Simulation summary

Compound & Space group & Theory & Result \\
\hline
HfZr & P-6m2 & SevenNet-l3i5 (machine-learned potential) & cell volume per atom 23.0 A^3/atom \\
Zn$_2$Rh$_3$As & P-3m1 & PBEsol & lowest optical phonon frequency at Γ (imaginary shown as negative) 119.6 cm⁻¹ \\